First-principles data

polar orthorhombic (Pca21) HfO2 with Ca on 3.12% of the cation sites and compensating vacancies on 1.56% of the O sites, (001) film at -3% biaxial strain, one quasi-random Hf31CaO63 cell by r²SCAN+rVV10 => effective coordination of Ca atoms 5.8, mean Ca bond length 2.261 Å, effective coordination of Hf atoms 6.7, mean Hf bond length 2.104 Å, effective coordination of O atoms 3.4, mean O bond length 2.104 Å
antipolar orthorhombic (Pbca) ZrO2 with Ca on 3.12% of the cation sites and compensating vacancies on 1.56% of the O sites, clamped to the polar phase's (001) plane at +2% biaxial strain, in its own lowest orientation, one quasi-random Zr31CaO63 cell by r²SCAN+rVV10 => effective coordination of Ca atoms 6.0, mean Ca bond length 2.328 Å, effective coordination of Zr atoms 6.7, mean Zr bond length 2.157 Å, effective coordination of O atoms 3.4, mean O bond length 2.157 Å